Computed values

Ta₅V₅Si₆ [Amm2, no. 38] by DFT-r2SCAN → E_f -0.65 eV per atom
EuAl₂Si₂O₈ [P3̄c1, no. 165] by DFT-r2SCAN → E_f -3.23 eV per atom
Ni₅Sb(PO₄)₆ [R3, no. 146] by r2SCAN+U → E_f -1.89 eV per atom
Ba2HOBr [Cmme] by r2SCAN+rVV10 → E_f -2.15 eV per atom